Simulation summary

low-cristobalite SiO₂ (101) facet terminated by single silanols at 4.9/nm², C atom (in C4H11NSi; bonded to 3 H and Si) of the adsorbed product of the step O-SiMe2(NMe2)* + H → O-SiMe(NMe2)(CH2)* + H2 (earlier: SiMe2(NMe2)2 binds at O-H and loses NMe2 as HNMe2), coverage 0.61 per nm²
functional: PBEsol ΔSCF on r2SCAN+rVV10 geometries
remark: not checked against measurements; the product may have lower forms
C 1s core-level shift with respect to C bound to 3 H and Si in gaseous bis(dimethylamino)dimethylsilane: 0.35 eV